Compound	Symmetry	Functional	Result
BaSrAuGe3	No. 69	DFT (r2SCAN)	mean Bader charge on barium atoms 1.25 e; mean Bader charge on strontium atoms 1.45 e; mean Bader charge on gold atoms -1.00 e; mean Bader charge on germanium atoms -0.57 e
Ta3PoI7	No. 156	r2SCAN+rVV10	mean Bader charge on tantalum atoms 1.23 e; mean Bader charge on polonium atoms -0.35 e; mean Bader charge on iodine atoms -0.48 e
Ba6AgAu2N	No. 146	DFT (r2SCAN)	mean Bader charge on barium atoms 1.05 e; mean Bader charge on silver atoms -1.21 e; mean Bader charge on gold atoms -1.61 e; mean Bader charge on nitrogen atoms -1.89 e
MgTa3Fe8	No. 156	DFT (r2SCAN)	mean Bader charge on magnesium atoms 1.58 e; mean Bader charge on tantalum atoms 0.80 e; mean Bader charge on iron atoms -0.50 e
FrCuF3	No. 127	DFT (r2SCAN)	mean Bader charge on francium atoms 0.94 e; mean Bader charge on copper atoms 1.35 e; mean Bader charge on fluorine atoms -0.76 e
SrPd2PtAs	No. 129	DFT (r2SCAN)	mean Bader charge on strontium atoms 1.45 e; mean Bader charge on palladium atoms -0.23 e; mean Bader charge on platinum atoms -0.81 e; mean Bader charge on arsenic atoms -0.17 e
FeV2Se4	Cm	DFT (r2SCAN)	mean Bader charge on iron atoms 1.02 e; mean Bader charge on vanadium atoms 1.35 e; mean Bader charge on selenium atoms -0.93 e
Sc3HfZr4	No. 31	DFT (r2SCAN)	mean Bader charge on scandium atoms 1.09 e; mean Bader charge on hafnium atoms -1.33 e; mean Bader charge on zirconium atoms -0.49 e
YMnGa4	No. 63	DFT (r2SCAN)	mean Bader charge on yttrium atoms 1.61 e; mean Bader charge on manganese atoms 0.21 e; mean Bader charge on gallium atoms -0.45 e
Ca2CdSb2	No. 62	r2SCAN+rVV10	mean Bader charge on calcium atoms 1.41 e; mean Bader charge on cadmium atoms 0.09 e; mean Bader charge on antimony atoms -1.46 e
Lu3Ru2Pd	No. 123	DFT (r2SCAN)	mean Bader charge on lutetium atoms 1.47 e; mean Bader charge on ruthenium atoms -1.55 e; mean Bader charge on palladium atoms -1.32 e
Rb3TaTe2Se2	No. 42	r2SCAN+rVV10	mean Bader charge on rubidium atoms 0.80 e; mean Bader charge on tantalum atoms 1.69 e; mean Bader charge on tellurium atoms -1.03 e; mean Bader charge on selenium atoms -1.01 e